First-principles data

Within harmonic transition-state theory on RPBE//rev-vdW-DF2, MoO$_{2}$Cl$_{2}$(ads) → MoO$_{2}$Cl(ads) + Cl(ads) on Mo(110) at a C$_{2}$H$_{5}$ precoverage of 3.6 nm⁻² (surface cell area 1.12 nm²) (remark: the layer rearranges into a higher form than its reference, and a lower one may exist; it may split as it lands; no saddle, and the path may rise further; may be too fast, as any rise to the separated fragments isn't counted) is found to have a log10 of the forward rate constant in s⁻¹ (200 °C) of 10.4, a log10 of the forward rate constant in s⁻¹ (300 °C) of 10.8 and a log10 of the forward rate constant in s⁻¹ (400 °C) of 11.1.